## fluoroperovskite CaCsF3
PBEsol results
V/N: 18 Å³/atom

## Zr5Hf3N8 in P-6m2, no. 187, P-6m2 ordering, 12% unlike pairs
MACE-MPA-0 (machine-learned potential) results
V/N: 12 Å³/atom

## Ni5PtCoMn in Pmmm, no. 47
PBE results
V/N: 12 Å³/atom

## GaAlSb2 in P-4m2, no. 115
PBE+D4 results
V/N: 29 Å³/atom

## Zn5S2Se2Te in R3m, no. 160
PBE results
V/N: 23 Å³/atom

## SnSSe in P-3m1, no. 164
r2SCAN+rVV10 results
V/N: 25 Å³/atom

## Co3NiNb2 in P63/mmc, no. 194
PET-OMat-S (machine-learned potential) results
V/N: 13 Å³/atom

## MoWN2 in P3m1, no. 156
PET-MAD-S 1.6 (machine-learned potential) results
V/N: 10 Å³/atom